Calculated properties

r²SCAN molecular dynamics gives one impact of a neutral 25 eV Ar atom on H-terminated Si$_{0.5}$Ge$_{0.5}$(100)-(2×1) (one H per dimer atom) (normal incidence aimed 0.67 Å from H and 1.18 Å from Ge, the first 1.4 Å above the top and the second at the top, slab at 0 K) (remark: not checked against measurements; a longer run might end differently; one trajectory, not a mean) a relaxed depth of the remaining Ar relative to the host's highest atom, positive below of 2.5 angstrom, a distance from the Ar that stays to the nearest Si atom (after relaxing) of 2.53 Å and a number of unrestored bonds in the slab between the remaining atoms, after relaxing of 0.00.